Within HSE06 on r2SCAN geometries, an O atom (bonded to 2 Ga and 1 Zn; 2.64 Å from the defect) at an O vacancy with one H 3.8 Å away (charge -1; as H on metal; the missing O was bonded to 3 Ga; the metals nearest to the vacant site are Ga at 1.4 Å, In at 2.1 Å, Zn at 2.4 Å, Ga at 3.3 Å and Ga at 3.4 Å) in amorphous 1:3:2 indium-gallium-zinc oxide (remark: such values missed their lab check; a learned potential made the glass; metals trap two of the electrons, and in HSE06 such forms are almost never as stable as charge +1) is found to have an oxygen-17 quadrupolar coupling C_Q of 4.98 MHz.
H₂ on Ru(0001) with 3.1 Me-amd nm⁻² preadsorbed (1.59 nm² cell, Me-amd: N,N'-dimethylacetamidinate) was studied in RPBE//rev-vdW-DF2 (remark: the same calculation in rev-vdW-DF2 missed its lab check on clean surfaces; an adsorbed state may be short-lived; it may split as it lands; the clean surface's cell may differ in width), where its ΔE_ads relative to the clean surface (positive = weaker adsorption) equals 0.32 eV.